Simulation summary

| crystal | system | theory | remark | log10 of the equilibrium fractional coverage by the intact molecule, ignoring reactions (250 °C) |
|---|---|---|---|---|
| pristine Pt(111) | HfCl4 adsorbed on a full inhibitor layer of butanethiol (bound by BuSH → C4H9S* + ½ H2; 5.4 per nm²), less one molecule per cell,, A = 1.67 nm², P = 10 Pa | transition-state theory on optB88-vdW//r2SCAN+rVV10 | not checked against measurements; with estimated vibrations | -8.2 |
| pristine W(110) | MoCl5 adsorbed, A = 1.13 nm², P = 10 Pa | transition-state theory on r2SCAN+rVV10 | a lower, reacted state exists | 0.0 |
| pristine Cu(111) | tetrakis(dimethylamido)hafnium adsorbed on a full inhibitor layer of trichloro(propyl)silane (bound by Si(nPr)Cl3 → SiC3H7Cl2* + Cl*; 2.0 per nm²), A = 1.48 nm², P = 10 Pa | transition-state theory on optB88-vdW//r2SCAN+rVV10 | not checked against measurements; with estimated vibrations | -7.2 |
| bare Ru(0001) | (cyclopentadienyl)tris(dimethylamido)hafnium adsorbed on a full inhibitor layer of 1,2,4-triazole (bound by triazole → C2H3N3*; 3.8 per nm²), 1.57 nm² cell, gas at 10 Pa | transition-state theory on optB88-vdW//r2SCAN+rVV10 | not checked against measurements; with estimated vibrations | -5.6 |
| amorphous HfO2 surface with an OH density of 6.7 nm⁻² | tetrakis(dimethylamido)hafnium adsorbed on a full inhibitor layer of acetylacetone (enol) (bound by Hacac + OH* → C5H7O2* + H2O; 3.3 per nm²), less one molecule per cell,, A = 1.19 nm², P = 10 Pa | transition-state theory on r2SCAN+rVV10 | not checked against measurements; one patch of a glass that a learned potential made; with estimated vibrations | -8.8 |
| amorphous SiO2 surface with an OH density of 4.1 nm⁻² | HfCl4 adsorbed on a full inhibitor layer of trimethoxy(propyl)silane (bound by Si(nPr)(OMe)3 + H* → SiC5H13O2* + CH4O; 2.8 per nm²), less one molecule per cell,, A = 1.45 nm², P = 10 Pa | transition-state theory on HSE06-D3(BJ)//r2SCAN+rVV10 | not checked against measurements; one patch of a glass that a learned potential made; the slab has a lower form; with estimated vibrations | -0.5 |
| amorphous Ta2O5 surface with an OH density of 4.7 nm⁻² | H2O adsorbed on a full inhibitor layer of acetylacetone (enol) (bound by Hacac + OH* → C5H7O2* + H2O; 3.1 per nm²), A = 1.27 nm², P = 10 Pa | transition-state theory on HSE06-D3(BJ)//r2SCAN+rVV10 | r2SCAN+rVV10 missed its lab check on layers' densities and losses; one patch of a glass that a learned potential made; the slab has a lower form | -6.8 |
| pristine Mo(110) | tricarbonyl(cycloheptatriene)molybdenum adsorbed on a full inhibitor layer of aniline (bound by aniline → C6H6N* + ½ H2; 2.6 per nm²), A = 1.54 nm², P = 10 Pa | transition-state theory on rev-vdW-DF2//r2SCAN+rVV10 | not checked against measurements; its electronic state is in doubt; with estimated vibrations | -8.9 |